Calculated properties

Crystal  Symmetry  Theory  Result
Ta₂IrTe₆  C2/m, #12  r2SCAN+rVV10  occupation n_5d per Ir atom 8.1; occupied Ir 5d band centre relative to E_F -2.74 eV; occupation n_5d per Ta atom 4.1; occupied Ta 5d band centre relative to E_F -2.29 eV; occupation n_5s per Te atom 1.8; occupied Te 5s band centre relative to E_F -11.39 eV
Fr4PuO5  I4  r2SCAN+rVV10  net spin moment 0.0 Bohr magnetons per atom
CsRbAl2I8  R-3  r2SCAN+rVV10  occupation n_5p per Cs atom 6.0; barycentre of the filled part of the Cs 5p band referenced to the valence band edge E_v -7.17 eV; occupation n_4p per Rb atom 6.0; barycentre of the filled part of the Rb 4p band referenced to the valence band edge E_v -9.87 eV; occupation n_3p per Al atom 1.7; occupation n_5p per I atom 5.4
Co2Pt2GeSi  P4mm  r²SCAN  average atomic basin volume of cobalt from Bader analysis 10.6 Å^3; average atomic basin volume of platinum from Bader analysis 18.2 Å^3; average atomic basin volume of germanium from Bader analysis 12.3 Å^3; average atomic basin volume of silicon from Bader analysis 9.0 Å^3
Mg₈RuIn₂  Immm, #71  r²SCAN  L* 84; CIELAB a* -1; yellowness (b*) -3; colour coordinate C* (CIELAB) 3
Rh4SiSb3  Pm  r²SCAN  K_0 154 GPa
AgZn2Al  Pmmm  r²SCAN  spectral extent of optical hyperbolicity 0.00 eV; ⟨ε_2^inter⟩ (800–2500 nm) 60
Li4CaAs2  R-3m  r²SCAN  occupation n_4s per As atom 1.7; barycentre of the filled part of the As 4s band referenced to the valence band edge E_v -9.78 eV; occupation n_4p per As atom 5.0; barycentre of the filled part of the As 4p band referenced to the valence band edge E_v -1.66 eV